Simulation summary

Formula	Symmetry	Case	Functional	Remark	Surface energy per unit area [J m⁻²]
rhombohedral Ru2Ni2Cu3 (11-20)	No. 160	6.4 Å film	PET-OMat-S (machine-learned potential)	-	2.12
rhombohedral BaNi3 (11-20)	No. 166	8.1 Å film	r²SCAN	doubtful: the cells may be in different spin or electronic states, so their differences needn't come from the stated change	1.27